First-principles data

Crystal, Symmetry, System, Method, Remark, Result
CuAu-I AlAs2Ga, -, "Pb-on-Ga substitution (PbGa), chemically ordered alloy, elemental reservoirs (Δμi = 0 for all species)", rev-vdW-DF2 with HSE06 band edges, not checked against measurements, midgap formation energy 1.75 eV; favoured charge state with the Fermi energy at the middle of the band gap 1 e
"an extra In atom in amorphous SiO2 of ordinary density, built by bond switching", -, "charge +3, Fermi level at mid-gap, mean over cells' lowest sites", DD-PBE0 on r²SCAN geometries, not checked against measurements; the glass is a bond-switching model, solution energy (atomic In reference) 3.11 eV
amorphous InGaZnO4, -, "O atom (neighbours Ga at 1.87 Å (which has 5 O), Ga at 1.91 Å (4 O), In at 2.19 Å (5 O), In at 2.38 Å (6 O)), quenched sample no. 3, free of defects, convolved with a 1 eV broadening function, energies calibrated on the observed peak of ZnO", LAK with a full core hole on r²SCAN geometries, not checked against measurements; a learned potential made the glass, O K-edge absorption cross section at the 1st of 3 peaks 1.12 Mb; O K-edge absorption cross section at the 2nd of 3 peaks 0.89 Mb; maximum cross-section of the 3rd of 3 peaks in the O K-edge absorption spectrum 0.62 Mb
alpha-quartz SiO2, P3221, "F on O's site next to S on O's site, charge -1, atom: Si with 2 O at 1.66 to 1.67 Å, 1 F at 1.68 Å, 1 S at 2.30 Å and 1 Si at 2.39 Å, 1.1 Å from the defect", PBEsol ΔSCF on r²SCAN geometries, such values missed their lab check; the frozen core may make Si's shifts 10 to 20% too large, ΔEB(Si 2p) relative to the perfect crystal -1.91 eV
amorphous Si3N4 with 4.3 NH2 and 4.3 NH per nm², -, "(cyclopentadienyl)tris(dimethylamido)hafnium adsorbed on a full inhibitor layer of CF3COOH (bound by CF3COOH + NH2* → C2O2F3* + NH3; 3.4 per nm²), 1.16 nm² cell, gas at 10 Pa", transition-state theory on ωB97M-V//r²SCAN+rVV10, not checked against measurements; one patch of a glass that a learned potential made; the slab has a lower form; with estimated vibrations, "log10 of the fractional coverage of physisorbed or chemisorbed intact molecules in equilibrium with the gas at 250 °C, not counting reactions -7.5"
CH3CH2CH2CH3* → CH3CH2CH2CH2* + H* on Pt(111), -, -, harmonic transition-state theory on optB88-vdW//rev-vdW-DF2, the same calculation in rev-vdW-DF2 missed its lab check on barriers, "log10 of the rate constant of the forward reaction in s⁻¹ at 200 °C 4.9; log10 of the rate constant of the forward reaction in s⁻¹ at 300 °C 6.2; log10 of the rate constant of the forward reaction in s⁻¹ at 400 °C 7.1; lg(k_rev/s⁻¹) at 300 °C, site-normalised, unit coverages 6.1; log10 of the reactive sticking coefficient at 300 °C -3.7"
α-gallium(III) nitride, -, "Si-on-N substitution (SiN), total magnetic moment 1 μB for q = +4 and 0 μB for q = +3, metastable configuration at q = +4", DD-r²SCAN, it has rearranged away from the named sites; one charge is never the lowest (negative U); the same atoms are lower as another defect; an unsure charge correction, trap level Et − Ev (+4/+3) 0.91 eV; trap depth Ec − Et (+4/+3) 2.78 eV
"slab model of the orthorhombic Pca21 Hf0.5Zr0.5O2 (101) surface (free-standing, 8 cation layers)", -, "spontaneous polarization along c, Hf and Zr on alternating atomic planes, 2:1 F-for-O exchange, 3 O replaced per 37 Å² of each surface", one-shot HSE06 on r²SCAN+rVV10 orbitals and geometries, not checked against measurements; includes the effect of the field from its faces' net charge, "area-normalized excess energy ΔE/2A (average of both faces, relative to the crystal and free HF and H2O at 0 K) -0.817 J/m²; E − E_ref (ref.: bulk monoclinic P21/c with isolated HF and H2O at 0 K) -168.5 meV per cation; oxygen-to-fluorine substitution energy of the bare film per O replaced by 2 F (reactant HF, byproduct H2O, negative if favorable) -2.006 eV"
(110) 180° domain wall in tetragonal PbTiO3, -, held at its room-temperature lattice, r²SCAN+rVV10, not checked against measurements, domain-wall energy 170.3 mJ/m²; activation energy per unit area for moving the entire domain wall one step 71.4 mJ/m²; polarisation change across the domain wall 183.5 μC cm⁻²; domain-wall expansion (wall-normal) 0 pm; largest Bloch-like polar displacement in the wall 0.07 Å
c-elemental silicon, -, "F on a lattice site (FSi), 1×10²⁰ cm⁻³ defects in the +1 charge state, F displaced from the lattice site on relaxation, without phonon–carrier scattering", PBEsol (partly with r²SCAN force constants) + T-matrix and Boltzmann transport, "the same calculation in r2SCAN missed its lab check on dopants that give free carriers; from a small supercell, whose images affect the defect strongly; rough, as an atom is too loosely held to be harmonic", ⟨τph-def⁻¹⟩ at 1 THz (IFC perturbation only) 11 ns⁻¹; ⟨τph-def⁻¹⟩ at 1.5 THz (IFC perturbation only) 130 ns⁻¹; ⟨τph-def⁻¹⟩ at 2 THz (IFC perturbation only) 81 ns⁻¹; ⟨τph-def⁻¹⟩ at 3 THz (IFC perturbation only) 140 ns⁻¹; ⟨τph-def⁻¹⟩ at 4 THz (IFC perturbation only) 130 ns⁻¹; ⟨τph-def⁻¹⟩ at 6 THz (IFC perturbation only) 140 ns⁻¹
unimolecular gas-phase decomposition of Ti(SH)3 to Ti(SH)2 + SH, -, -, r²SCAN-D4//ωB97X-D3(BJ), not checked against measurements, D_0 3.51 eV
a free-standing (101) film of 6 cation layers cut from tetragonal (P42/nmc) HfO2, -, "indexed on a 3.6 × 3.6 × 5.2 Å cell, bare, doped with 1 Ca for Hf and 1 O vacancy per 45 Å² cell, dopants in the second cation layer", one-shot HSE06 on r²SCAN+rVV10 orbitals and geometries, not checked against measurements; the doped film is only metastable, solution energy (taking up rock-salt CaO and giving off monoclinic HfO2) -1.115 eV per Ca
"Pca2₁ Hf0.5Zr0.5O2 with 6.25% Gd on cation sites, compensated by vacancies on 1.56% of O sites", -, "epitaxially strained to the (111) plane of the polar phase at -2% biaxial strain, in its own lowest-energy orientation, single Hf15Zr15Gd2O63 SQS", r2SCAN, not checked against measurements, "energy difference from the polar Pca2_1 film, E − E_film(Pca2_1) -0.5 meV per formula unit"
reaction 2 IrSi(s) + SiH2I2(g) → 1/2 Ir4Si5(s) + 1/2 SiI4(g) + H2(g), -, -, optB88-vdW//rev-vdW-DF2, not checked against measurements, "ΔE_rxn (electronic) -0.31 eV; reaction free energy ΔG(T = 200 °C, pi = 1 bar for each gas) -0.43 eV; reaction free energy ΔG(T = 300 °C, pi = 1 bar for each gas) -0.45 eV; reaction free energy ΔG(T = 400 °C, pi = 1 bar for each gas) -0.48 eV"
carbon, Fd-3m, under [221] uniaxial tensile stress, r2SCAN, -, smallest Christoffel matrix eigenvalue ρv² over all directions at 12.5% tensile strain 130.9 GPa
gaseous AlF3(SMe2)⁻, -, "doublet, in loosely held pieces, anion of: (dimethyl sulfide)trifluoroaluminium", ωB97X-D3(BJ), -, minimum interatomic separation between Al and F 1.701 Å; R_Al–S 2.248 Å
an isolated pair of neutral N and K atoms, -, "lowest electronic state found, relative to the separate atoms", scalar-relativistic Hartree-Fock, not checked against measurements, pair interaction energy at an interatomic distance of 1.4 Å 8.088 eV; pair interaction energy at an interatomic distance of 1.5 Å 6.631 eV; pair interaction energy at an interatomic distance of 1.6 Å 5.514 eV; pair interaction energy at an interatomic distance of 1.8 Å 2.774 eV; pair interaction energy at an interatomic distance of 2 Å 1.355 eV; pair interaction energy at an interatomic distance of 2.2 Å 0.778 eV
Ta(CH3O)2(NH3) adsorbed on N-terminated ε-TaN(10-11), -, -, optB88-vdW//rev-vdW-DF2, the same calculation in rev-vdW-DF2 missed its lab check, "formation energy relative to Ta(s), CH4(g), H2O(g), NH3(g) and H2(g) -2.53 eV"
fcc metallic rhodium, -, "diffusion of Rh-site Ge via Rh vacancies, path: the lowest for long-range travel", PBEsol, -, diffusion barrier 1.63 eV
adsorbed CH3C layer on the Si-terminated (210) surface of TiSi (lattice constants b < c < a), -, simulation cell of 0.97 nm² in the surface plane, rev-vdW-DF2, -, "work function at an adsorbate density of 1.0 nm⁻² 4.30 eV; q_Bader per adsorbate (average, 1.0 nm⁻²) -1.35 e; work function at an adsorbate density of 2.1 nm⁻² 4.07 eV; q_Bader per adsorbate (average, 2.1 nm⁻²) -1.36 e; work function at an adsorbate density of 3.1 nm⁻² 3.80 eV; q_Bader per adsorbate (average, 3.1 nm⁻²) -1.38 e"
clean TiN(100), -, "C atom (in C8H10O2Ru; bonded to 3 C and Ru; one of 2 alike) of the adsorbed product of the step Ru(dmbd)(CO)3 → Ru(dmbd)(CO)2* + CO* (dmbd = 2,3-dimethylbutadiene), adsorbed at a surface density of 0.86 × 10¹⁴ per cm²", r²SCAN ΔSCF on r²SCAN+rVV10 geometries, "not checked against measurements; the product may have lower forms; a charge-transfer final state, so the main line may lie higher", "core-level C 1s binding-energy shift (relative to C bonded to 3 C and Ru in gaseous Ru(dmbd)(CO)3, after adding the adsorbate-free surface's work function) -3.24 eV; final-state (screening) part of the C 1s shift (relative to C bonded to 3 C and Ru in gaseous Ru(dmbd)(CO)3, after adding the adsorbate-free surface's work function) -1.71 eV"
α-aluminium oxide, -, "Se-on-O substitution (SeO), N↑ − N↓ equivalent to 0 μB at q = +2 and 1 μB at q = +1", r2SCAN, "one charge is never the lowest (negative U); a lower electronic state was found; one vibration describes it poorly; such barriers missed their lab check, and real ones can be far lower", "electron capture barrier Eb (classical, CCD, initial charge state q = +2) 2.09 eV; ΔEb for e⁻ capture (Marcus), initial charge state +2 1.48 eV; hole capture barrier Eb (classical, CCD, initial charge state q = +1) 0.06 eV; Marcus barrier for hole capture in charge state +1 0.07 eV"
polar dissociation of an isolated GeHF2 molecule to GeF2⁺ and H⁻ by electron impact, -, -, PBE0-D3(BJ)//ωB97X-D3(BJ), not checked against measurements, thermochemical threshold at 0 K 11.87 eV
reaction Al(C2H5)3* → Al(C2H5)2* + C2H5* on Al/Ni-terminated NiAl(110) precovered with 5.3 C2H5 per nm², -, simulation cell of 0.94 nm² in the surface plane, RPBE//rev-vdW-DF2, "the layer rearranges into a lower form than its reference; an adsorbed state may be short-lived; counts from the reactant's rearranged layer; the top may be too high, as its layer is in a higher form than the reactant's; the reactant is unbound in this method, so this means little", activation energy from the adsorbed reactant 3.74 eV
L12 Al3Sc(111) / 4 atomic planes of bcc Ta(110) / L12 Al3Sc(111) junction, -, "layers named in order from the bottom, domain matching 4:15:4 in surface cells, strain within 4%, close-packed rows offset in azimuth by 22° then 22° relative to the preceding layer, two leads crystallographically aligned", r²SCAN + Landauer transport, this method missed its lab check on sharp joins of pure metals; an idealized interface, resistance–area product (RA) 2.48 fΩ m²; mean probability of electron backscattering at the interface 57.6 %; specific Landauer conductance (per unit area) 0.2325 ×10¹⁵ S/m²
[Ca(OH)(H2O)6]+ (solvent: water), -, "capped trigonal prismatic, singlet", B3LYP-D4/C-PCM with 12 explicit outer waters, -, average Ca–OH bond length 2.348 Å; ⟨r(Ca–OH2)⟩ 2.480 Å; average number of H-bonds donated to outer-shell waters 11.5; mean number of H-bonds accepted by the solute from the outer waters 5.5
wurtzite AlN, P63mc, "B on Al's site next to Li on Al's site, in its lowest form at each charge", r2SCAN, not checked against measurements, "V_rel (q = -2, EF = VBM) -6.1 Å^3; relaxation volume of the defect with charge -2, electron chemical potential at the CBM -19.6 Å^3; biaxial strain coefficient of the formation energy ((001) plane, tensile strain positive) in charge state -2, Fermi energy at the valence-band maximum -125 meV/%; strain derivative of the defect formation energy for uniaxial stress along [100] (tensile strain positive), charge state -2, EF at the VBM, minimum over defect orientations -69 meV/%; formation energy change per unit tensile strain under [100] uniaxial stress, highest value over orientations, q = -2, EF at the valence band maximum -26 meV/%"
amorphous In-Ga mixed oxide with a molar In-to-Ga ratio of 3:1, -, "O atom (neighbours Ga at 1.87 Å (which has 4 O), Ga at 2.05 Å (5 O), In at 2.10 Å (5 O)), quenched sample no. 2, free of defects, convolved with a 1 eV broadening function, energies calibrated on the observed peak of ZnO", LAK with a full core hole on r²SCAN geometries, such values missed their lab check; a learned potential made the glass, X-ray absorption onset E_onset at the O K edge (0.25 Mb criterion) 532.15 eV; centroid energy of the O K-edge absorption spectrum between 528 and 548 eV 538.37 eV; O K-edge NEXAFS peak position (1st of 3) 534.6 eV; absorption peak position E_peak at the O K edge (peak 2 of 3) 538.9 eV; O K-edge XAS peak energy E_peak (3rd of 3) 542.9 eV
CH3Cl* → CH3* + Cl* on the Sc/Si-terminated ScSi(010) surface (lattice constants c < a < b), -, -, r²SCAN+rVV10//rev-vdW-DF2, the same calculation in rev-vdW-DF2 missed its lab check; the program warned about an electronic state, activation energy from the adsorbed reactant 0.16 eV
an In dangling bond (backed by two As and one O) with Si in place of the In near the interface of HfO2 on In-terminated InAs(001), -, "0.2 Å into the InAs from interface 1, the upper cation-terminated (001) face of InAs against HfO2", HSE06, one site in one model; its depth differs with its charge, "total spin moment in charge state +2 0.00 μB; shortest bond distance from the Si atom, to a neighbouring O, charge state +2 1.596 Å; IAO atomic charge of Si for the defect in charge state +2 0.96 e"
adsorbed Al atom (Al_ad) on free-standing monolayer 1T-HfSe2, -, -, dielectric-dependent range-separated hybrid r²SCAN, such values missed their lab check, trap level Et − Ev (+2/+1) 0.55 eV; trap depth Ec − Et (+2/+1) 1.50 eV; CTL (+2/+1) w.r.t. vacuum -5.94 eV
gas-phase reaction WCl5 + Si(OH)2(OSiH3)2 → W(OSi(OH)(OSiH3)2)Cl4 + HCl, -, second reactant: a molecular model of a geminal silanol; surface modeled: silica, ωB97X-D3(BJ), -, first reactant's reacting W–Cl bond length 2.30 Å; Mayer bond order of the first reactant's reacting tungsten–chlorine bond 1.10; W partial charge in the first reactant (Hirshfeld scheme) 0.51 e; H–O interatomic distance for the bond undergoing reaction in the second reactant 0.96 Å; Mayer bond order of the reacting H-O bond in the second reactant 0.93